DFT results

formula  space group  theory  result
AuCs3I2  P4/mmm, #123  r²SCAN+rVV10  formation enthalpy -1.30 eV/atom
NSn3V2Zr3  P63/mcm, #193  r2SCAN  cell volume per atom 18.0 A^3/atom
rock-salt CPa  -  r2SCAN  modulus of rigidity 85 GPa; modulus of elasticity 220 GPa
MgO6V2  C2/c, #15  r²SCAN+U  net spin moment 0.00 Bohr magnetons per atom